[r2SCAN meta-GGA] monoclinic B₄BeH₂O₈ (P2₁, no. 4): mean atomic volume = 7.0 A^3/atom
[DFT (PBEsol)] CaMgCo2N2 (P-4m2): mean atomic volume = 12.9 A^3/atom
[r2SCAN meta-GGA] tetragonal AlMn₃Ti₄ (P4/mmm, no. 123): mean atomic volume = 14.2 A^3/atom
[r²SCAN+U] orthorhombic AlNiO₂ (C222, no. 21): mean atomic volume = 12.2 A^3/atom
[r²SCAN+U+rVV10] tetragonal Br₂MoO (P4₂/mcm, no. 132): mean atomic volume = 23.1 A^3/atom
[HSE06 hybrid DFT] BeGaAsTe (R3m), no spin: mean atomic volume = 22.9 A^3/atom
[r2SCAN meta-GGA] cubic Al₉Ga₆RuSc₁₆ (Fm3̄m, no. 225): mean atomic volume = 18.7 A^3/atom
[r²SCAN+U+rVV10] orthorhombic F₇FeZr (Fddd, no. 70): mean atomic volume = 12.7 A^3/atom
[r²SCAN+U] pyrochlore O₇V₂Y₂: mean atomic volume = 11.4 A^3/atom
[r2SCAN meta-GGA] orthorhombic AsNi₃Ti₂Zr (Pmmn, no. 59): mean atomic volume = 14.2 A^3/atom
[r2SCAN meta-GGA] orthorhombic FeGeSn₂ (Cmce, no. 64): mean atomic volume = 20.7 A^3/atom
[r²SCAN+rVV10] monoclinic As₄Mg₃Sb₂ (C2/m, no. 12): mean atomic volume = 26.8 A^3/atom